1. thermal ALD of CuAl2 on Al-terminated θ-CuAl2(001) from Cu(acac)2, then Al(CH3)3, doses: 10 Pa for 2 s then 100 Pa for 10 s, with 5 s purges, acac: acetylacetonate: a mean-field microkinetic model on rev-vdW-DF2 (worse than guessing on published processes) (remark: this model missed its lab check; the precursor already loosens a ligand as it lands; the model has no sink for the precursor's carbon, so any that stays limits growth; saturation is unsure, as dense layers rebuild the surface; no growth of CuAl2, with solid Al2O3 favoured; that may be false, as this functional puts deposition too far uphill; not yet steady) net growth per cycle (GPC) of Al at 100 °C 0.00 atoms/nm², net growth per cycle (GPC) of Cu at 100 °C 0.00 atoms/nm², net growth per cycle (GPC) of Al at 300 °C 0.024 atoms/nm², net growth per cycle (GPC) of Cu at 300 °C 0.00 atoms/nm²